F⁻-mediated splitting of MoO$_2$(OH)-OMoO$_2$OH (MoO$_3$ model cluster) at its Mo–O bond under aqueous conditions, 3 further explicit waters, etchant at 1 mol/L, a path on which the metal first binds the new group by ωB97M-V/C-PCM//B3LYP-D4 (remark: this method missed its lab check; the change with temperature is unreliable; the metal has fewer neighbors than in many solids, so may react far more easily than its film; the metal may hold too few waters; ωB97M-V's barriers on metals are below measured ones; forms with a further bridge, which can be much lower, were left out) -> log10 of the per-bond transition state theory rate in s⁻¹ at 80 °C in 1 M etchant 6.9
the gas-phase ligand exchange CrO2Cl2 + SiH(CH3)3 → CrH(O)2Cl + SiCl(CH3)3 by r²SCAN-D4//ωB97X-D3(BJ) (remark: not checked against measurements; a species has a lower, rearranged form) -> enthalpy of reaction at 298 K -6.5 kJ mol⁻¹